Crystal, Symmetry, Method, G [GPa], Modulus of elasticity in tension [GPa]
Y3AsSe2, Immm, r²SCAN, 48, 120
Cu8V7ReO32, Cm, r2SCAN+U+rVV10, 46, 118